First-principles data

## H-capped Si(111) with H bonded 1:1 to the top-layer Si atoms, N atom (in F2N; bonded to 2 F, and to Si of the surface) of reacted NF3 (split into F2N (on Si) and F (on Si)), coverage 0.87 per nm²
PBEsol ΔSCF on r2SCAN+rVV10 geometries results
remark: other products may be lower; less sure, as electrons probably drifted into a level that the hole pulls down
E$_{B}$(N 1s) (adsorbate-free surface E$_{vac}$ = 0, calibrated to one experimental line): 406.49 eV

## (2×2)-O_fcc/Ir(111) at θ_O = 0.25, N atom (bonded to 2 C and Zr, and to Ir of the surface; one of 2 alike) of intact adsorbed Zr(NMe2)4, coverage 0.98 per nm²
RPBE ΔSCF on r2SCAN+rVV10 geometries results
remark: its lab check passed, but had no case like this
N 1s BE (vs. E$_{F}$, one-point calibration to experiment): 397.82 eV

## clean (0001) surface of ruthenium, N atom (in C6H18N3Ti; bonded to 2 C and Ti) of the adsorbed product of the step Ti(NMe2)4 → Ti(NMe2)3* + NMe2*, coverage 0.99 per nm²
PBEsol ΔSCF on r2SCAN+rVV10 geometries results
remark: its lab check passed, but had no case like this; the product may have lower forms; the hole is probably overscreened in this small cell
N 1s BE (vs. E$_{F}$, one-point calibration to experiment): 397.93 eV

## clean TiN(100) slab, N atom (bonded to 2 C and Si, and to Ti of the surface) of intact adsorbed trimethyl(pyrrolidino)silane, coverage 0.86 per nm²
PBEsol ΔSCF on r2SCAN+rVV10 geometries results
remark: its lab check passed, but had no case like this; the hole is probably overscreened in this small cell
N 1s BE (vs. E$_{F}$, one-point calibration to experiment): 400.25 eV
XPS chemical shift of N 1s from the substrate component: 2.81 eV